Computed values

## Ba<sub>3</sub>La<sub>2</sub>Al<sub>2</sub>O<sub>7</sub>(O<sub>2</sub>)<sub>2</sub> in I4/mmm, No. 139
r²SCAN results
E<sub>f</sub>: -2.98 eV per atom